initially bare Si(100), with buckled dimers (p(2×2)), after adding 10.2 Cl per nm², one impact of a neutral 25 eV Xe atom, incident along the normal, aimed at a point 0.1 Å from the highest Si atom, on a line that passes 1.85 Å from Cl 1.0 Å above the top and 0.10 Å from Si at the top, slab at 0 K, depths below the host's highest atom, negative above it by r2SCAN molecular dynamics (remark: one trajectory, not a mean) → kinetic energy of the projectile (at 69.9 fs) 1.92 eV, kinetic energy of the projectile (at 111.8 fs) 0.24 eV, kinetic energy of the projectile (at 195.8 fs) 0.11 eV, kinetic energy of the projectile (at 279.8 fs) 0.31 eV, kinetic energy of the projectile (at 405.8 fs) 1.39 eV, kinetic energy of the projectile (at 489.8 fs) 1.45 eV
α-quartz SiO₂(0001) with 9.7 geminal silanols per nm² and an OH-for-F exchange density of 9.7 nm⁻², one impact of a neutral 25 eV Ar atom, incident along the normal, aimed at a point 0.1 Å from the highest Si atom, on a line that passes 0.91 Å from F 1.3 Å above the top and 0.10 Å from Si at the top, slab at 0 K, depths below the host's highest atom, negative above it by r2SCAN molecular dynamics (remark: the total energy wasn't well conserved; one trajectory, not a mean) → kinetic energy of the projectile (at 1.2 fs) 25.00 eV, kinetic energy of the projectile (at 7.1 fs) 24.87 eV, kinetic energy of the projectile (at 13 fs) 23.46 eV, kinetic energy of the projectile (at 20.4 fs) 15.19 eV, kinetic energy of the projectile (at 29.8 fs) 8.00 eV, kinetic energy of the projectile (at 44.2 fs) 2.17 eV
β-Si3N4(0001) with 6.0 Si-H and 6.0 NH per nm², one impact of a neutral 25 eV Ar atom, incident along the normal, aimed at a point 0.1 Å from the highest Si atom, on a line that passes 0.90 Å from H 1.0 Å above the top and 0.10 Å from Si 0.1 Å below the top, slab at 0 K, depths below the host's highest atom, negative above it by r2SCAN molecular dynamics (remark: one trajectory, not a mean) → kinetic energy of the projectile (at 55.2 fs) 2.08 eV, kinetic energy of the projectile (at 72.6 fs) 2.81 eV, kinetic energy of the projectile (at 89.8 fs) 2.86 eV
single layer of WS₂, one impact of a neutral 25 eV Ar atom, incident along the normal, on a line that passes 1.08 Å from S at the top and 1.12 Å from W 1.6 Å below the top, slab at 0 K, depths below the host's highest atom, negative above it by r2SCAN molecular dynamics (remark: one trajectory, not a mean) → kinetic energy of the projectile (at 1.2 fs) 25.02 eV, kinetic energy of the projectile (at 7.1 fs) 24.92 eV, kinetic energy of the projectile (at 13 fs) 24.06 eV, kinetic energy of the projectile (at 19.2 fs) 20.17 eV, kinetic energy of the projectile (at 26.5 fs) 11.52 eV, kinetic energy of the projectile (at 39.2 fs) 3.14 eV